DFT results

We ran GGA-PBEsol on Hf6CN (space group P312) and found that its volume is 17.3 Å³/atom.
We ran PET-OMat-S (machine-learned potential) on Ca4Cu3Ag3Ga2 (space group R-3m, rhombohedral) (superlattice with 1/1 periodicity) and found that its volume is 20.3 Å³/atom.
We ran RS-DDH on rhombohedral KNbO3 (space group R3m) and found that its calculated band gap is 4.11 eV.
We ran revTPSS on SrPt3B (space group P4mm) and found that its density of states within about 0.4 eV of the Fermi level is 0.359 states/eV per atom.
When YZn2AlGa (space group Pma2, orthorhombic) (superlattice with 2/2 periodicity) is calculated with PET-MAD-S 1.6 (machine-learned potential), the volume is 18.0 Å³/atom.
When V4MoWMnFe (space group Pmm2) (1 + 1 superlattice) is calculated with r2SCAN meta-GGA (remark: doubtful: the cells may be in different spin or electronic states, so their differences needn't come from the stated change), the formation energy is -0.04 eV/atom.
When ZrMnCoSn (space group F-43m, cubic) is calculated with GGA-PBEsol (remark: doubtful: the cells may be in different spin or electronic states, so their differences needn't come from the stated change), the volume is 14.8 Å³/atom.
We ran r2SCAN meta-GGA on Ca4LaLuGe2N2 (space group P4/mmm, tetragonal) (superlattice with 2/2 periodicity) and found that its density is 4.917 g/cm³, its mean distance to the nearest neighbour is 2.556 Å, its lattice constant a is 4.759 Å, its lattice constant c is 19.31 Å, its mean distance from La to its 2 nearest neighbours is 2.541 Å and its mean distance from Lu to its 2 nearest neighbours is 2.285 Å.
We ran r2SCAN meta-GGA on HfZrNi2Au2Al2 (space group P3m1, trigonal) (superlattice with 1/1 periodicity) and found that its density of states within about 0.4 eV of the Fermi level is 0.436 states/eV per atom.
When MnCuCo4Sn2 (space group P4/mmm, tetragonal) (superlattice with 1/1 periodicity) is calculated with BLYP (remark: doubtful: it includes the strain energy of another functional's geometry), the formation energy is 0.34 eV/atom.
When Ta5VPdAu (space group Pmm2) (3 + 3 superlattice) is calculated with r2SCAN meta-GGA, the volume is 17.0 Å³/atom.
We ran HSE06 hybrid DFT on Ti2Fe3As2 (space group R3m, rhombohedral) and found that its calculated band gap is 1.76 eV.
We ran GW (G0W0@HSE06) on Al2SeSCl2 (space group Pm, monoclinic) and found that its onset of strong absorption (10 per μm) is 6.499 eV, its reflectance at 589 nm is 9.824 %, its refractive index at 589 nm is 1.913, its extinction coefficient at 589 nm is 0.000, its refractive index at 193 nm is 2.564 and its extinction coefficient at 193 nm is 0.121.
When RbCuC2 (space group P42/mmc, tetragonal) is calculated with GGA-PBEsol (remark: doubtful), the hole mass (harmonic mean over directions) is 1.070 m_e.
We ran DFT-LDA on rhombohedral Bi and found that its density of states within about 0.4 eV of the Fermi level is 0.224 states/eV per atom.
When Co4LiGaGe2 (space group P4/mmm, tetragonal) (superlattice with 1/1 periodicity) is calculated with PET-OMat-S (machine-learned potential), the shear modulus (Hill average) is 67.45 GPa, the Young's modulus (Hill average) is 177.3 GPa, the Poisson's ratio (Hill average) is 0.314, the longitudinal speed of sound in a polycrystal is 5.500 km/s, the transverse speed of sound in a polycrystal is 2.864 km/s and the elastic Debye temperature is 422.1 K.
We ran HSE12s on Mg4Ru2CuAg (space group P4/mmm, tetragonal) (superlattice with 3/3 periodicity) and found that its density of states within about 0.4 eV of the Fermi level is 0.335 states/eV per atom.
We ran optB88-vdW on PdTeSe (space group P3m1, trigonal) (superlattice with 1/1 periodicity) and found that its volume is 23.6 Å³/atom.
When TiRhCu2Ni2 (space group Imm2, orthorhombic) (superlattice with 1/1 periodicity) is calculated with r²SCAN+rVV10, the formation energy is -0.23 eV/atom.
We ran Stillinger-Weber (force field) on Zn4TeSSe2 (space group I-4, tetragonal) (superlattice with 1/1 periodicity) and found that its shear modulus (Hill average) is 33.28 GPa, its Young's modulus (Hill average) is 87.11 GPa, its highest zone-centre vibration of the computed cell is 415.4 cm⁻¹, its Poisson's ratio (Hill average) is 0.309, its longitudinal speed of sound in a polycrystal is 4.853 km/s and its transverse speed of sound in a polycrystal is 2.553 km/s.
When Sc2Ti2GaGe (space group P4/nmm) (2 + 2 superlattice) is calculated with AM05, the reflectance at 589 nm is 52.97 %, the refractive index at 589 nm is 3.090, the extinction coefficient at 589 nm is 3.091, the refractive index at 193 nm is 1.658 and the extinction coefficient at 193 nm is 2.644.
We ran PBEsol+SOC on Y4Zn2MgAl (space group P4/mmm) (1 + 1 superlattice) and found that its density of states within about 0.4 eV of the Fermi level is 0.795 states/eV per atom.
We ran HSE06 hybrid DFT on TiO2 (space group I41/amd, tetragonal) (remark: doubtful) and found that its hole mass (harmonic mean over directions) is 1.288 m_e. In experiments on TiO2 (anatase, I41/amd), the hole mass is 0.8 m_e.
We ran GGA-PBEsol on Zr6Si2BC (space group Amm2, orthorhombic) (superlattice with 2/2 periodicity) and found that its density of states within about 0.4 eV of the Fermi level is 0.724 states/eV per atom.